DFT (PBE) gives ZrVC2 (P4/mmm) a theoretical bandgap of 0.00 eV.
SCAN predicts that ZrGeSi₄N₈ (No. 216) has a theoretical bandgap of 3.29 eV.
DFT-LDA gives the (11-20) surface of InBP2 (R3m) (7.3 Å film) a theoretical bandgap of 0.52 eV.
PBE0@PBE gives Zn₆Te₂SSe₃ (No. 5) a theoretical bandgap of 2.88 eV.